the study of a defect (r2SCAN, along one configuration coordinate) predicts that Cd replacing Ga (Cd_Ga) in ordered Ga₀.₁₂₅Al₀.₈₇₅N (Cm) has a width of the defect's emission band at half its height, at 300 K of 0.48 eV and a defect's Huang-Rhys factor of 6.2.

the study of a defect (r2SCAN+rVV10, along one configuration coordinate) predicts that vanadium replacing Ge in β-germanium disulphide has a width of the defect's emission band at half its height, at 300 K of 0.34 eV and a defect's Huang-Rhys factor of 9.4.

the study of a defect (r2SCAN+rVV10, along one configuration coordinate) predicts that Sb replacing S (Sb_S) in thiazyl fluoride trimer (R3̄) has a width of the defect's emission band at half its height, at 300 K of 0.61 eV and a defect's Huang-Rhys factor of 19.9.

the study of a defect (r2SCAN+rVV10, along one configuration coordinate) predicts that Au replacing In (Au_In) in β-indium(II) selenide (P6₃/mmc) has a width of the defect's emission band at half its height, at 300 K of 0.30 eV and a defect's Huang-Rhys factor of 21.6.